Simulation summary

DFT (r2SCAN) gives calcium zinc oxysulfide (P6_3mc, No. 186) a density of 3.70 g/cm³, an energy above competing phases of 8 meV/atom and a cohesive energy of 4.42 eV/atom. Measurements on it find a density of 3.66 g/cm³ (hexagonal, calculated from lattice parameters).
DFT (r2SCAN) gives CuGa15As15At(130) (Cm, No. 8) a surface energy of 0.52 J/m2.
r2SCAN+rVV10 gives HgIn2SnS6 (I4_1/amd, No. 141) a shear modulus of 21 GPa and a Young's modulus of 57 GPa.
DFT (r2SCAN) predicts that Na2CuAs (Cmcm, No. 63) has a bulk modulus of 34 GPa.
r2SCAN+rVV10 gives BiSbO3(SeO4) (P-3, No. 147) a density of 5.75 g/cm³, an energy above competing phases of 46 meV/atom and a cohesive energy of 3.96 eV/atom.
DFT (r2SCAN) predicts that Ba7GdZr2Ti6O23N (Cm, No. 8) has a computed band gap of 2.38 eV.
DFT (r2SCAN) predicts that KAlSe2(301) (I4/mcm, No. 140) has a surface energy of 0.32 J/m2.
DFT (r2SCAN) gives YNiGa (Pnma, No. 62) a bulk modulus of 99 GPa.
DFT (r2SCAN) predicts that Fe2Pd6B (Fm-3m, No. 225) has a shear modulus of 57 GPa and a Young's modulus of 154 GPa.
DFT (r2SCAN) gives RbMn7Ge2 (Cmcm) a formation energy of -0.06 eV/atom.
DFT (r2SCAN) predicts that ScMnB2(201) (Pnma, No. 62) has a work function of 3.99 eV.
r2SCAN+U+rVV10 gives cobalt(III) oxide (C2/c, No. 15) a density of 5.08 g/cm³ and an energy above competing phases of 304 meV/atom. Experiment gives Co2O3 (phase not stated) a density of 5.18 g/cm³ (given as specific gravity).
hybrid DFT (HSE06) gives vanadium monosulfide (P4_2/mcm, No. 132) a computed least direct gap of 2.02 eV.
DFT (r2SCAN) gives K6Ir2O9 (Pmmn) a computed least direct gap of 0.65 eV.
RPA, on RPBE's structures predicts that Au2GaGe3As(001) (Pmma, No. 51) (sites: 1) has an adsorption energy of OH in the RPA of 1.10 eV.
r2SCAN+rVV10 gives ZnInGa2As3Te (Pmn2_1, No. 31) a bulk modulus of 64 GPa.